We ran PBE0-D3(BJ)//ωB97X-D3(BJ) on an intermediate of the gas-phase ligand exchange WF6 + BH3 → WHF5 + BH2F (singlet, with both the old and the new bonds) (remark: not checked against measurements) and found that its enthalpy at 298 K relative to the separated reactants is -23.3 kJ/mol. When the reactant complex of the gas-phase abstraction Rh(Me-amd)(CO)2 + OH → Rh(CH3NC(CH2)NCH3)(CO)2 + H2O (doublet; Me-amd: N,N'-dimethylacetamidinate) is calculated with PW6B95-D3(BJ)//ωB97X-D3(BJ) (remark: not checked against measurements), the enthalpy at 298 K relative to the separated reactants is -106.0 kJ/mol. When the reactant complex of the gas-phase reaction Mo(CO)5 + Si(OH)(CH3)(OSiH3)2 → MoH(OSi(CH3)(OSiH3)2)(CO)5 (singlet; second reactant: a molecular model of a silanol beside a methyl; surface modeled: a low-k organosilicate) is calculated with r2SCAN-D4//ωB97X-D3(BJ) (remark: not checked against measurements), the enthalpy at 298 K relative to the separated reactants is -92.0 kJ/mol. When the product complex of the gas-phase ligand exchange SiHCl3 + AlH(CH3)2 → SiH2Cl2 + Al(CH3)2Cl (singlet) is calculated with ωB97M-V//ωB97X-D3(BJ) (remark: not checked against measurements), the enthalpy at 298 K relative to the separated reactants is -110.3 kJ/mol. When the reactant complex of the gas-phase oxidative addition MoI4 + NH3 → MoH(NH2)I4 (triplet) is calculated with ωB97M-V//ωB97X-D3(BJ) (remark: not checked against measurements), the enthalpy at 298 K relative to the separated reactants is -98.1 kJ/mol. We ran r2SCAN-D4//ωB97X-D3(BJ) on the reactant complex of the gas-phase oxygen transfer MoCl4 + N2O → MoOCl4 + N2 (triplet state) (remark: not checked against measurements) and found that its enthalpy at 298 K relative to the separated reactants is -12.9 kJ/mol. We ran PBE0-D3(BJ)//ωB97X-D3(BJ) on a reaction intermediate of ZrF4 + AlH(CH3)2 → ZrHF3 + Al(CH3)2F (ligand exchange, gas phase) (singlet, both breaking and forming bonds present) (remark: not checked against measurements) and found that its enthalpy at 298 K relative to the separated reactants is -115.4 kJ/mol. We ran ωB97M-V//ωB97X-D3(BJ) on the reactant complex of the gas-phase protolysis Co(tmeda)Cl2 + N2H4 → Co(NH2NH)(tmeda)Cl + HCl (quartet; tmeda: tetramethylethylenediamine) (remark: not checked against measurements) and found that its enthalpy at 298 K relative to the separated reactants is -73.6 kJ/mol. When the product complex of the gas-phase protolysis Ir(acac)(CO)2 + H2O2 → Ir(OOH)(CO)2 + Hacac (singlet; Hacac: acetylacetone (enol), acac: acetylacetonate) is calculated with PW6B95-D3(BJ)//ωB97X-D3(BJ) (remark: not checked against measurements), the enthalpy at 298 K relative to the separated reactants is 34.5 kJ/mol. When the product adduct in the gas-phase ligand-exchange reaction of CoCl2 with AlH3 to give CoHCl and AlH2Cl (spin quartet) is calculated with PW6B95-D3(BJ)//ωB97X-D3(BJ) (remark: not checked against measurements), the enthalpy at 298 K relative to the separated reactants is -156.5 kJ/mol. We ran PBE0-D3(BJ)//ωB97X-D3(BJ) on the precursor complex for the gas-phase SiH2Cl2 + SiH2 → SiH2ClSiH2Cl insertion (spin singlet) (remark: not checked against measurements) and found that its enthalpy at 298 K relative to the separated reactants is -102.4 kJ/mol. We ran r2SCAN-D4//ωB97X-D3(BJ) on the complexed product pair [MoHF5···SiF(NH2)3] from the reaction of MoF6 with SiH(NH2)3 in the gas phase (singlet; second reactant: a molecular model of a hydride on nitride; surface modeled: silicon nitride) (remark: not checked against measurements) and found that its enthalpy at 298 K relative to the separated reactants is -123.6 kJ/mol. When the entrance-channel complex of the gas-phase NbF5 + H2O2 → Nb(OOH)F4 + HF protolysis (spin singlet) is calculated with ωB97M-V//ωB97X-D3(BJ) (remark: not checked against measurements), the enthalpy at 298 K relative to the separated reactants is -72.4 kJ/mol. We ran r2SCAN-D4//ωB97X-D3(BJ) on the reactant complex of the gas-phase oxidative addition RhCl(PF3)2 + H2O → RhH(OH)Cl(PF3)2 (singlet) (remark: not checked against measurements) and found that its enthalpy at 298 K relative to the separated reactants is -104.0 kJ/mol. We ran PW6B95-D3(BJ)//ωB97X-D3(BJ) on the precursor complex for the gas-phase ZnCl2 + SiF2 → Zn(SiClF2)Cl insertion (spin singlet) (remark: not checked against measurements) and found that its enthalpy at 298 K relative to the separated reactants is -39.8 kJ/mol. When an intermediate of the gas-phase ligand exchange Ni(CH2CHCH2)Cp + Al(CH3)3 → Ni(CH2CHCH2)(CH3) + Al(CH3)2Cp (singlet, both breaking and forming bonds present) is calculated with r2SCAN-D4//ωB97X-D3(BJ) (remark: not checked against measurements), the enthalpy at 298 K relative to the separated reactants is -18.2 kJ/mol. When the reactant complex of the gas-phase oxidative addition Mo(CH2CHCH2)Cp(CO) + CH3OH → MoH(CH2CHCH2)(CH3O)Cp(CO) (spin singlet) is calculated with PBE0-D3(BJ)//ωB97X-D3(BJ) (remark: not checked against measurements), the enthalpy at 298 K relative to the separated reactants is -83.8 kJ/mol. We ran r2SCAN-D4//ωB97X-D3(BJ) on the pre-reactive complex for MoCl5 + cyclo-(OSiH2OSiH2OSiH2OSiH2) → Mo(OSiH2OSiH2OSiH2OSiH2Cl)Cl4 (gas phase) (doublet; second reactant: a molecular model of a siloxane ring of four Si; surface modeled: silica) (remark: not checked against measurements) and found that its enthalpy at 298 K relative to the separated reactants is -28.5 kJ/mol. We ran ωB97M-V//ωB97X-D3(BJ) on the product complex of the gas-phase reaction Ru(cyclo[CHCHCHCHN])(EtCp) + SiH(NH2)3 → RuH(cyclo[CHCHCHCHN]) + Si(NH2)3(cyclo[C(CH2CH3)CHCHCHCH]) (singlet; second reactant: a molecular model of a hydride on nitride; surface modeled: silicon nitride) (remark: not checked against measurements) and found that its enthalpy at 298 K relative to the separated reactants is 94.2 kJ/mol. When the reactant complex (RC) for the abstraction NbCl5(g) + CH3(g) → NbCl4(g) + CH3Cl(g) (multiplicity: doublet) is calculated with r2SCAN-D4//ωB97X-D3(BJ) (remark: not checked against measurements), the enthalpy at 298 K relative to the separated reactants is -18.8 kJ/mol. We ran PW6B95-D3(BJ)//ωB97X-D3(BJ) on an intermediate of the gas-phase ligand exchange MoHCp(CO)3 + AlH3 → MoH2(CO)3 + AlH2Cp (singlet, both breaking and forming bonds present) (remark: not checked against measurements) and found that its enthalpy at 298 K relative to the separated reactants is -15.2 kJ/mol. When the product complex of the gas-phase protolysis Co(acac)2 + HCl → Co(acac)Cl + Hacac (quartet; Hacac: acetylacetone (enol), acac: acetylacetonate) is calculated with ωB97M-V//ωB97X-D3(BJ) (remark: not checked against measurements), the enthalpy at 298 K relative to the separated reactants is -54.5 kJ/mol. We ran r2SCAN-D4//ωB97X-D3(BJ) on a reaction intermediate of ZrF4 + Al(CH3)3 → Zr(CH3)F3 + Al(CH3)2F (ligand exchange, gas phase) (singlet, both breaking and forming bonds present) (remark: not checked against measurements) and found that its enthalpy at 298 K relative to the separated reactants is -94.1 kJ/mol. We ran ωB97M-V//ωB97X-D3(BJ) on the product complex of the gas-phase ligand exchange Ir(acac)(CO)2 + SiH2Cl2 → IrCl(CO)2 + SiH2ClOC(CH3)(CHC(CH3)(O)) (singlet; acac: acetylacetonate) (remark: not checked against measurements) and found that its enthalpy at 298 K relative to the separated reactants is -35.8 kJ/mol. When the prereaction complex for gas-phase formation of CoH(OH)(CO)3 from Co(CO)3 and H2O by oxidative addition (OA) (multiplicity: doublet) is calculated with PW6B95-D3(BJ)//ωB97X-D3(BJ) (remark: not checked against measurements), the enthalpy at 298 K relative to the separated reactants is -21.6 kJ/mol. We ran ωB97M-V//ωB97X-D3(BJ) on an intermediate of the gas-phase ligand exchange MoCl4 + AlI3 → MoCl3I + AlClI2 (triplet, with both the old and the new bonds) (remark: not checked against measurements) and found that its enthalpy at 298 K relative to the separated reactants is -82.0 kJ/mol. We ran PW6B95-D3(BJ)//ωB97X-D3(BJ) on the product complex of the gas-phase oxygen transfer WO2Cl2 + CO → WOCl2 + CO2 (spin singlet) (remark: not checked against measurements; strong spin-orbit coupling is left out) and found that its enthalpy at 298 K relative to the separated reactants is 57.3 kJ/mol. We ran ωB97M-V//ωB97X-D3(BJ) on the reactant complex of the gas-phase reaction Si(CH3)3(OCH3) + Si(NH2)(OSiH3)3 → Si(CH3)3(NHSi(OSiH3)3) + CH3OH (singlet; second reactant: a molecular model of an amino group on oxide; surface modeled: silicon oxynitride) (remark: not checked against measurements) and found that its enthalpy at 298 K relative to the separated reactants is -30.8 kJ/mol. When the reactant complex of the gas-phase ligand exchange WOCl4 + SiH3N(CH3)2 → WO(N(CH3)2)Cl3 + SiH3Cl (singlet) is calculated with ωB97M-V//ωB97X-D3(BJ) (remark: not checked against measurements), the enthalpy at 298 K relative to the separated reactants is -65.9 kJ/mol. We ran r2SCAN-D4//ωB97X-D3(BJ) on the reactant-side complex (gas-phase ligand exchange, SiH2I2 + AlCl3 → SiHClI2 + AlHCl2) (spin singlet) (remark: not checked against measurements) and found that its enthalpy at 298 K relative to the separated reactants is -42.4 kJ/mol. When the reactant complex (RC) for HfI4 + SiH(OSiH3)3 → HfHI3 + SiI(OSiH3)3 in the gas phase (singlet; second reactant: a molecular model of a hydride; surface modeled: silica) is calculated with ωB97M-V//ωB97X-D3(BJ) (remark: not checked against measurements), the enthalpy at 298 K relative to the separated reactants is -42.5 kJ/mol. When the product complex of the gas-phase reaction Hf(CH3O)3Cp + Si(OH)(CH3)(OSiH3)2 → Hf(OSi(CH3)(OSiH3)2)(CH3O)2Cp + CH3OH (singlet; second reactant: a molecular model of a silanol beside a methyl; surface modeled: a low-k organosilicate) is calculated with PBE0-D3(BJ)//ωB97X-D3(BJ) (remark: not checked against measurements), the enthalpy at 298 K relative to the separated reactants is -75.7 kJ/mol.